Calculated properties

- Bi1 Ga1 I1 In1 (P6_3mc, no. 186), (10-10) slab, film thickness 8.8 Å: GGA-PBE (remark: doubtful) electronic density of states near the Fermi level (within about 0.2 eV) 0.096 states/eV per atom
- Al3 Ni1 Pt1 (P3m1, no. 156): GGA-PBE electronic density of states near the Fermi level (within about 0.2 eV) 0.218 states/eV per atom, Hill shear modulus 77.45 GPa, E_Hill 195.9 GPa, C11 226.9 GPa, C12 89.02 GPa, C13 84.66 GPa